Calculated properties

When fluorine incorporated in place of oxygen in an amorphous In-Ga-O network (In-to-Ga ratio of 1 to 2) (O site with d(O–Ga) = 1.82 Å and d(O–In) = 2.10, 2.21 Å in the defect-free cell, εF at CBM, μ = ½E(F2) and ½E(O2)) is calculated with HISS (remark: a learned potential made the glass; not checked against measurements; one site in one model), the formation energy in charge state +1 is -0.47 eV.
When H_i point defect near the interface of a-Al2O3 on a-InGaZnO4 (host a-InGaZnO4, depth from interface 2: 2.2 Å, bonded neighbors: 1 O at q = +1, 1 In at q = -1, Fermi level: VBM of a-InGaZnO4, reservoir: H2 molecules) is calculated with r²SCAN (remark: one site in one model; not checked against measurements), the defect formation energy in charge state +1 is -2.22 eV and the defect formation energy in charge state -1 is 2.72 eV.
When P2 on the Si-terminated (111) surface of CoSi2 is calculated with r2SCAN+rVV10//rev-vdW-DF2 (remark: the same calculation in rev-vdW-DF2 missed its lab check; some starts fell apart, so it may be short-lived), the formation energy (reference species: PH3(g), H2(g)) is -1.56 eV.
When N on O's site in amorphous In-Ga-Zn oxide (In:Ga:Zn = 2:1:2) (at an O site originally bonded to Zn at 1.97 Å, In at 2.04 Å, In at 2.09 Å, Fermi level at the conduction band minimum, against ½N2 and ½O2) is calculated with r²SCAN (remark: a learned potential made the glass; not checked against measurements, and a related check on crystals missed; one site in one model), the formation energy in charge state +1 is 5.08 eV.
When O_i defect in amorphous Ga-Zn oxide, cation ratio Ga:Zn = 1:5 (Fermi level at the CBM, chemical potential set by ½O2, site forming a peroxide-type O–O dimer in the 0 charge state, one atom with bond lengths of 1.94 Å to Ga and 2.05 and 2.23 Å to Zn, the other 1.97 and 2.14 Å to Zn) is calculated with DD-PBE0 (remark: a learned potential made the glass; not checked against measurements, and a related check on crystals missed; a single hole may be bound too weakly; one site in one model; a lower form of another sort isn't counted), the formation energy in charge state -1 is -0.35 eV.
When cyclo[C(CH2CH2)CH(O)CHCHCHCH](ads) on Ru(10-11) is calculated with RPBE//rev-vdW-DF2 (remark: the same calculation in rev-vdW-DF2 missed its lab check), the formation energy taking CH4(g), H2O(g) and H2(g) as reference states is 9.36 eV.
We ran RPBE//rev-vdW-DF2 on CH3O adsorbed on Al-terminated Al3Ta(110) (remark: the same calculation in rev-vdW-DF2 missed its lab check) and found that its formation energy taking CH4(g), H2O(g) and H2(g) as reference states is 0.20 eV.
We ran HISS on C on Si's site near the interface of SiO2 on 4H-SiC(1-100) (1.1 Å into the 4H-SiC from interface 1, at a site bonded to 3 C + 1 O, Fermi level at the VBM of 4H-SiC, against graphite and Si) (remark: one site in one model; not checked against measurements) and found that its defect formation energy in charge state +1 is 4.94 eV, its defect formation energy in charge state 0 is 5.11 eV, its defect formation energy in charge state -1 is 9.16 eV and its defect formation energy in charge state -2 is 13.02 eV.
When a water molecule taken up intact or as two OH groups by an amorphous oxide of indium, gallium and zinc in the atomic ratio 1:2:1 (at a site beside a void where it rests at charge 0 as two hydroxyls, with O bonded to Zn at 2.02 Å, Ga at 2.05 Å, Ga at 2.05 Å, and O bonded to Zn at 2.03 Å, In at 2.12 Å, Fermi level at the conduction band minimum, against water vapour) is calculated with r²SCAN (remark: a learned potential made the glass; not checked against measurements, and a related check on crystals missed; without dispersion; one site in one model), the formation energy in charge state 0 is -1.22 eV.
When SiH2F on the Si-terminated (110) surface of Mo3Si is calculated with rev-vdW-DF2 (remark: this method missed its lab check), the formation energy taking HF(g), SiH4(g) and H2(g) as reference states is -2.24 eV.
When the molecular O2 interstitial defect in a-InGaZnO4 cooled at a rate of 3 K ps⁻¹ (EF = E_CBM, with respect to O2(g), site bordering a void, geometry at charge 0: spin-triplet O2, both O atoms without metal bonds) is calculated with HSE06 (remark: a learned potential made the glass; not checked against measurements, and a related check on crystals missed; without dispersion; one site in one model), the formation energy in charge state 0 is 1.14 eV.
We ran optB88-vdW//rev-vdW-DF2 on CHC(C)O(ads) on Mo(321) (remark: the same calculation in rev-vdW-DF2 missed its lab check) and found that its formation energy taking CH4(g), H2O(g) and H2(g) as reference states is 2.06 eV.
When one added water molecule (whole or as two hydroxyls) in amorphous In-Ga oxide (In:Ga = 1:5) (at a site beside a void where it rests at charge 0 as two hydroxyls, with O bonded to Ga at 1.96 Å, Ga at 2.25 Å, In at 2.31 Å, and O bonded to Ga at 1.91 Å, Ga at 1.96 Å, Fermi level at the conduction band minimum, against water vapour) is calculated with DD-PBE0 (remark: a learned potential made the glass; not checked against measurements, and a related check on crystals missed; without dispersion; one site in one model), the formation energy in charge state 0 is -0.34 eV.
When SiHN(C(CH3)(NCH3))(CH3) adsorbed on Sc/Si-terminated ScSi(010) (axes c < a < b) is calculated with RPBE//rev-vdW-DF2 (remark: the same calculation in rev-vdW-DF2 missed its lab check; the program warned about an electronic state), the formation energy ΔEf with respect to gaseous CH4, NH3, SiH4 and H2 is 4.52 eV.
When CH adsorbate on Ru/Si-terminated RuSi(110) in the CsCl structure is calculated with rev-vdW-DF2 (remark: this method missed its lab check), the formation energy (reference species: CH4(g), H2(g)) is 1.54 eV.
We ran r2SCAN+rVV10//rev-vdW-DF2 on Al(EtCp)I adsorbed on Al/Co-terminated CoAl(110) (remark: the same calculation in rev-vdW-DF2 missed its lab check; the slab's lower magnetic state isn't used) and found that its formation energy relative to Al(s), CH4(g), HI(g) and H2(g) is 3.35 eV.